Simulation summary

Compound; Symmetry; Functional; Result
Nd3FeGaS7; P63; DFT-r2SCAN; "me* (DOS) 6.8 m0; electron effective density of states (Nc) at 300 K 4.4e+20 cm^-3; energy separation to the next conduction band of the same spin 0.19 eV; mh* 4.5 m0; DOS effective mass m*_DOS (holes) 5.0 m0; effective density of states for holes at T = 300 K 2.8e+20 cm^-3"
CsTl2BS3; P21/m; r2SCAN+rVV10; "me* (DOS) 1.2 m0; electron effective density of states (Nc) at 300 K 3.1e+19 cm^-3; splitting between the lowest and second-lowest conduction bands 0.26 eV; mh* 1.6 m0; DOS effective mass m*_DOS (holes) 3.3 m0; effective density of states for holes at T = 300 K 1.5e+20 cm^-3"
LiSrLaO3; Pnma; DFT-r2SCAN; "me* (DOS) 1.2 m0; electron effective density of states (Nc) at 300 K 3.4e+19 cm^-3; splitting between the lowest and second-lowest conduction bands 0.09 eV; mh* 3.5 m0; DOS effective mass m*_DOS (holes) 4.6 m0; effective density of states for holes at T = 300 K 2.5e+20 cm^-3"
Rb₄FrI₅; R3̄m; r2SCAN+rVV10; "me* (DOS) 0.37 m0; electron effective density of states (Nc) at 300 K 5.6e+18 cm^-3; splitting between the lowest and second-lowest conduction bands 0.37 eV; mh* 3.6 m0; DOS effective mass m*_DOS (holes) 4.3 m0; effective density of states for holes at T = 300 K 2.2e+20 cm^-3"
TlNpCl6; P-31c; r2SCAN+rVV10; "me* (DOS) 7.5 m0; electron effective density of states (Nc) at 300 K 5.2e+20 cm^-3; energy separation to the next conduction band of the same spin 0.00 eV; energy separation to the opposite-spin conduction band minimum 0.75 eV; mh* 1.9 m0; DOS effective mass m*_DOS (holes) 1.1 m0"
Ga₂Mg₂BaN₄; Cm; DFT-r2SCAN; "me* (DOS) 0.25 m0; electron effective density of states (Nc) at 300 K 3.2e+18 cm^-3; splitting between the lowest and second-lowest conduction bands 0.91 eV; mh* 2.3 m0; DOS effective mass m*_DOS (holes) 4.0 m0; effective density of states for holes at T = 300 K 2e+20 cm^-3"
PN₄H₈I; P4/nbm; r2SCAN+rVV10; "me* (DOS) 0.41 m0; electron effective density of states (Nc) at 300 K 6.7e+18 cm^-3; splitting between the lowest and second-lowest conduction bands 1.22 eV; mh* 1.7 m0; DOS effective mass m*_DOS (holes) 2.8 m0; effective density of states for holes at T = 300 K 1.2e+20 cm^-3"
Li₅SbS; P4/mmm; DFT-r2SCAN; "me* (DOS) 0.46 m0; electron effective density of states (Nc) at 300 K 7.7e+18 cm^-3; splitting between the lowest and second-lowest conduction bands 0.23 eV; mh* 0.33 m0; DOS effective mass m*_DOS (holes) 1.1 m0; effective density of states for holes at T = 300 K 3e+19 cm^-3"
K2TeBr4; I4/mmm; r2SCAN+rVV10; "me* (DOS) 2.2 m0; electron effective density of states (Nc) at 300 K 8.4e+19 cm^-3; splitting between the lowest and second-lowest conduction bands 0.76 eV; mh* 4.6 m0; DOS effective mass m*_DOS (holes) 5.4 m0; effective density of states for holes at T = 300 K 3.2e+20 cm^-3"
SnMnTeO₆; P321; r2SCAN+U; "me* (DOS) 0.20 m0; electron effective density of states (Nc) at 300 K 2.3e+18 cm^-3; energy separation to the next conduction band of the same spin 2.06 eV; energy separation to the opposite-spin conduction band minimum 0.08 eV; mh* 6.8 m0; DOS effective mass m*_DOS (holes) 5.4 m0"
Y2BiFeO7; Imma; r2SCAN+U; "me* (DOS) 0.55 m0; electron effective density of states (Nc) at 300 K 1e+19 cm^-3; energy separation to the next conduction band of the same spin 1.10 eV; mh* 2.2 m0; DOS effective mass m*_DOS (holes) 4.0 m0; effective density of states for holes at T = 300 K 2e+20 cm^-3"
Sr2MnO3F; P4/nmm; r2SCAN+U; "me* (DOS) 2.8 m0; electron effective density of states (Nc) at 300 K 1.2e+20 cm^-3; energy separation to the next conduction band of the same spin 0.00 eV; mh* 7.9 m0; DOS effective mass m*_DOS (holes) 8.9 m0; effective density of states for holes at T = 300 K 6.6e+20 cm^-3"
Li3SbS3; Pna21; DFT-r2SCAN; "me* (DOS) 2.5 m0; electron effective density of states (Nc) at 300 K 1e+20 cm^-3; splitting between the lowest and second-lowest conduction bands 0.00 eV; mh* 2.1 m0; DOS effective mass m*_DOS (holes) 2.9 m0; effective density of states for holes at T = 300 K 1.3e+20 cm^-3"
Ba2BS6; P21/c; r2SCAN+rVV10; "me* (DOS) 5.8 m0; electron effective density of states (Nc) at 300 K 3.5e+20 cm^-3; splitting between the lowest and second-lowest conduction bands 0.00 eV; mh* 5.6 m0; DOS effective mass m*_DOS (holes) 7.2 m0; effective density of states for holes at T = 300 K 4.9e+20 cm^-3"
CsSb₄O₆I; P6/mmm; r2SCAN+rVV10; "me* (DOS) 1.1 m0; electron effective density of states (Nc) at 300 K 2.9e+19 cm^-3; splitting between the lowest and second-lowest conduction bands 0.00 eV; mh* 0.86 m0; DOS effective mass m*_DOS (holes) 2.5 m0; effective density of states for holes at T = 300 K 9.8e+19 cm^-3"
Tl2FeVF6; I4/mmm; r2SCAN+U; "me* (DOS) 0.70 m0; electron effective density of states (Nc) at 300 K 1.5e+19 cm^-3; energy separation to the next conduction band of the same spin 0.10 eV; DOS effective mass m*_DOS (holes) 21 m0; effective density of states for holes at T = 300 K 2.5e+21 cm^-3; ΔE to next VB (same spin) 0.02 eV"
FrAt₂; C2/m; r2SCAN+rVV10; "me* (DOS) 2.1 m0; electron effective density of states (Nc) at 300 K 7.4e+19 cm^-3; splitting between the lowest and second-lowest conduction bands 1.93 eV; mh* 0.20 m0; DOS effective mass m*_DOS (holes) 4.0 m0; effective density of states for holes at T = 300 K 2e+20 cm^-3"
W₂Nd₂O₉; P2₁/c; DFT-r2SCAN; "me* (DOS) 10 m0; electron effective density of states (Nc) at 300 K 8.4e+20 cm^-3; splitting between the lowest and second-lowest conduction bands 0.00 eV; mh* 5.1 m0; DOS effective mass m*_DOS (holes) 9.8 m0; effective density of states for holes at T = 300 K 7.7e+20 cm^-3"
Ba2PbUS6; C2/m; r2SCAN+rVV10; "me* (DOS) 36 m0; electron effective density of states (Nc) at 300 K 5.5e+21 cm^-3; splitting between the lowest and second-lowest conduction bands 0.20 eV; mh* 1.2 m0; DOS effective mass m*_DOS (holes) 1.1 m0; effective density of states for holes at T = 300 K 3.1e+19 cm^-3"
SnBa₂S₄; Pna2₁; r2SCAN+rVV10; "me* (DOS) 2.9 m0; electron effective density of states (Nc) at 300 K 1.2e+20 cm^-3; splitting between the lowest and second-lowest conduction bands 0.00 eV; mh* 2.5 m0; DOS effective mass m*_DOS (holes) 2.1 m0; effective density of states for holes at T = 300 K 7.8e+19 cm^-3"
YSb3Se6; P21/m; r2SCAN+rVV10; "me* (DOS) 0.60 m0; electron effective density of states (Nc) at 300 K 1.2e+19 cm^-3; splitting between the lowest and second-lowest conduction bands 0.42 eV; mh* 1.1 m0; DOS effective mass m*_DOS (holes) 1.7 m0; effective density of states for holes at T = 300 K 5.5e+19 cm^-3"
LaMnO4; I41/amd; r2SCAN+U; "me* (DOS) 8.6 m0; electron effective density of states (Nc) at 300 K 6.4e+20 cm^-3; energy separation to the next conduction band of the same spin 0.36 eV; mh* 2.4 m0; DOS effective mass m*_DOS (holes) 5.4 m0; effective density of states for holes at T = 300 K 3.2e+20 cm^-3"
Cs3Ca2Br7; I4/mmm; r2SCAN+rVV10; "me* (DOS) 0.39 m0; electron effective density of states (Nc) at 300 K 6.2e+18 cm^-3; splitting between the lowest and second-lowest conduction bands 0.11 eV; mh* 4.8 m0; DOS effective mass m*_DOS (holes) 7.2 m0; effective density of states for holes at T = 300 K 4.8e+20 cm^-3"
K2Na3GaBr6; C2/m; r2SCAN+rVV10; "me* (DOS) 2.5 m0; electron effective density of states (Nc) at 300 K 1e+20 cm^-3; splitting between the lowest and second-lowest conduction bands 0.31 eV; mh* 1.6 m0; DOS effective mass m*_DOS (holes) 2.4 m0; effective density of states for holes at T = 300 K 9.4e+19 cm^-3"